Computed values

Rb2Cu2Ti2P3N [Fmm2] / rev-vdW-DF2+U (remark: doubtful: it includes the strain energy of another functional's geometry) / E_mix (ref. RbCuTiN2 and RbCuTiP2, both P-4m2) -23.67 meV per atom